Simulation summary

compound  symmetry  functional  result
Ti2Ta5W  C2  DFT-PBEsol  average bond length from W to its 8 closest atoms 2.766 Å; average bond length from Ta to its 8 closest atoms 2.815 Å
Nb2WMo9  Immm  DFT-r2SCAN  average bond length from W to its 8 closest atoms 2.744 Å